r2SCAN+U run on Co3NiLa4O12 (P-1) finished: V_zz(Ni) = -2.09 ×10²¹ V/m², Ni-site field-gradient asymmetry parameter = 0.83, unsigned quadrupole coupling constant (QCC) of Ni = 8.20 MHz, highest pure quadrupole resonance frequency of nickel = 4.54 MHz
DFT-r2SCAN run on Al4GeS4 (Pa-3) finished: E_above_hull = 0.0 meV per atom, E_coh per atom = 4.31 eV per atom, volumetric mass density = 2.68 g cm⁻³
DFT-r2SCAN run on Pt4Er3 (R-3) finished: 15 component of the elastic stiffness tensor in Voigt notation = -4.0 GPa
DFT-r2SCAN run on AlAu2Ca2 (C2/m) finished: reflectivity (450 nm) = 57 %, reflectivity (550 nm) = 64 %, reflectivity (633 nm) = 67 %, reflectivity (650 nm) = 68 %
DFT-r2SCAN run on Sn2Rh4YLa (P-6m2) finished: volume-normalised absorption cross-section of a small spherical particle in water over 400–700 nm = 19 μm²/μm³, volume-normalised absorption cross-section of a small spherical particle in water over 700–1350 nm = 5.6 μm²/μm³
r2SCAN+rVV10 run on UNiCsSe3 (Cmcm) finished: plasma frequency = 1.28 eV, RMS Fermi velocity = 2.39 ×10⁵ m/s, ρλ = 73.7 ×10⁻¹⁶ Ω m², min. plasma freq. = 0.09 eV, maximum plasma frequency = 2.04 eV, ρλ along the most favorable axis = 29.1 ×10⁻¹⁶ Ω m²
DFT-r2SCAN run on Pd2IrMg3Y3 (P-62m), Ir-193 Moessbauer spectrometry finished: Ir isomer shift δ (vs. Ir metal) = 1.82 mm/s
DFT-r2SCAN run on Ti3NiIr2ZnAl2 (Amm2) finished: plasma frequency = 1.77 eV, RMS Fermi velocity = 1.87 ×10⁵ m/s, ρλ = 32.6 ×10⁻¹⁶ Ω m², min. plasma freq. = 1.50 eV, maximum plasma frequency = 2.19 eV, ρλ along the most favorable axis = 21.1 ×10⁻¹⁶ Ω m²
DFT-r2SCAN run on CaP5 (P21/m) finished: average Bader volume per Ca atom = 13.9 Å^3, average Bader volume per P atom = 22.1 Å^3
r2SCAN+U run on W2CaO6 (P1) finished: elastic shear modulus = 86.8 GPa, Young's modulus = 221 GPa, Poisson ratio (ν) = 0.27, volumetric mass density = 7.36 g cm⁻³, inverse volume compressibility = 163 GPa, elastic anisotropy index Aᵁ = 0.97
DFT-r2SCAN run on Bi2CaF8 (C2/m) finished: minimum Bi–F interatomic distance = 2.29 angstrom, minimum Ca–F interatomic distance = 2.36 angstrom
DFT-r2SCAN run on MgNi4Sn6 (I-42m) finished: E_form = -0.10 eV per atom
r2SCAN+U run on AmCrBa2O6 (Fm-3m) finished: depth of the other spin channel's band edge below the valence band maximum = 0.16 eV, fully spin-polarised energy range at the bottom of the conduction band = 1.55 eV
DFT-r2SCAN run on Sn4Au3MgLa2 (P-4m2) finished: worst-axis resistivity scaling figure of merit ρ_0 × λ = 93.5 ×10⁻¹⁶ Ω m²
r2SCAN+rVV10 run on BiPmRb2S4 (P2/m) (remark: 4f levels left out) finished: E_above_hull = 0.0 meV per atom, volumetric mass density = 4.76 g cm⁻³, formation energy with SOC = -1.503 eV per atom
DFT-r2SCAN run on Zn3Rh4Hf (R-3m) finished: minimum Rh–Zn interatomic distance = 2.57 angstrom, minimum Hf–Rh interatomic distance = 2.67 angstrom
r2SCAN shifted to the HSE06 gap run on Ag5IO6 (R-3c) finished: theoretical offset of the absorption onset above the band gap = 0.36 eV, photon energy at which the direct absorption coefficient reaches 10 μm⁻¹ = 2.57 eV, direct absorption coefficient at 589 nm = 5.7 per μm, ideal solar cell efficiency for a 0.5 μm thick absorber with direct absorption only = 22.9 %
DFT-r2SCAN run on Zn3Au4Pd (I4/mmm) finished: bulk modulus K = 145 GPa
r2SCAN+rVV10 run on ZrGeF6 (Cmme) finished: m_e* = 6.80 m_e
DFT-r2SCAN run on SnNi5La12 (Immm), Sn-119 Moessbauer spectrometry finished: Sn isomer shift δ (vs. CaSnO3 or SnO2) = 1.83 mm/s, electric quadrupole splitting at the tin nucleus = 0.37 mm/s, V_zz(Sn) = -4.21 ×10²¹ V/m², Sn-site field-gradient asymmetry parameter = 0.65
DFT-r2SCAN run on In2Zn3Sc3 (Cmcm) finished: net magnetic moment μ = 0.07 μB/atom
DFT-r2SCAN run on Ba2Ga2Ge (C2/m) finished: average Bader volume per Ba atom = 30.8 Å^3, average Bader volume per Ga atom = 31.2 Å^3, average Bader volume per Ge atom = 30.9 Å^3
DFT-r2SCAN run on Pt3RhGe4 (Pm) finished: real part of the relative permittivity at 633 nm = 10, imaginary permittivity ε″ at 633 nm = 19
DFT-r2SCAN run on La6Pt2AuN (P21/c) finished: 5d-projected electron count per Au site in the occupied bands = 9.5, Au 5d-band center vs. E_F (occupied states) = -5.39 eV, 2p-projected electron count per N site in the occupied bands = 3.9, N 2p-band center vs. E_F (occupied states) = -3.06 eV